{"formula": "Cl4 Na1 V1", "sg": "C2/c, #15", "xc": "r2SCAN+U+rVV10", "site-projected magnetic moment of V [μB]": 1.74}
{"formula": "Ga2 In1 Zn3", "sg": "C2/m, #12", "xc": "r2SCAN", "interband contribution to ε2 at 3 eV": 9.3, "interband contribution to ε2 at 5 eV": 1.8}
{"formula": "Ti3GaC", "sg": "Pmmm", "xc": "r2SCAN", "principal EFG component Vzz at the Ga site [×10²¹ V/m²]": 8.36, "asymmetry parameter of the electric field gradient at Ga": 0.04, "size of the Ga NMR quadrupolar coupling CQ [MHz]": 34.6, "highest Ga NQR frequency [MHz]": 17.3, "principal EFG component Vzz at the C site [×10²¹ V/m²]": -0.62, "asymmetry parameter of the electric field gradient at C": 0.60}
{"formula": "CsSrHgF6", "sg": "Imma", "xc": "r2SCAN", "hole effective mass along [100] [m0]": 8.9, "hole mass parallel to the c-axis [m0]": 8.9}